Computed values

Compound & Space group & Functional & Remark & Energy relative to the I4/mmm structure [meV/atom] \\
\hline
BaMg2P2 & P-3m1 & TPSS & doubtful: it includes the strain energy of another functional's geometry & -33.85 \\
In & Cmcm, #63 & SevenNet-l3i5 (machine-learned potential) & doubtful: it relaxed to a cell whose proportions differ from the given one's by over 8% & 2.37 \\
Ni3Mo & P6_3/mmc, #194 & EAM (force field) & - & 7.70 \\